PBEsol run on Ag1 Ga1 Zr6 (No. 200) finished: formation energy per atom = -0.23 eV/atom